DFT results

Within r2SCAN ΔSCF on r2SCAN+rVV10 geometries, a surface Zr atom (bonded to 6 O, and to N of the adsorbate; 1.3 Å below the adsorbate-free surface's top heavy atom) beside intact adsorbed NMe3 on bare, unpassivated (-111) surface of the monoclinic polymorph of ZrO2 (coverage 0.75 per nm²) (remark: its lab check passed, but had no case like this; its calibration, in a metal, may not carry over; less sure for a transition metal in a compound) is found to have a core-level Zr 3d5/2 binding energy (from the vacuum level of the adsorbate-free surface, calibrated to one measured line) of 186.72 eV.